DFT results

At the transition-state theory on optB88-vdW//r2SCAN+rVV10 level, the reaction O-H* + Ru(EtCp)2 → O-Ru(EtCp)* + EtCpH (Ru(EtCp)2 = bis(ethylcyclopentadienyl)ruthenium) at a full inhibitor layer of butyltrihydroxysilane (bound by Si(nBu)(OH)3 + H* → SiC4H11O2* + H2O; 2.8 per nm²), less one molecule per cell, on a-SiO2 with an OH site density of 4.1 sites/nm² (1.45 nm² cell, gas at 10 Pa) (remark: not checked against measurements; an unconfirmed saddle; one patch of a glass that a learned potential made; the separated products may be too high; the slab has a lower form; with estimated vibrations) shows a log10 of the net rate per site in s⁻¹, ignoring competing reactions (150 °C) of -13.2, a log10 of the net rate per site in s⁻¹, ignoring competing reactions (250 °C) of -10.3 and a log10 of the net rate per site in s⁻¹, ignoring competing reactions (350 °C) of -9.1.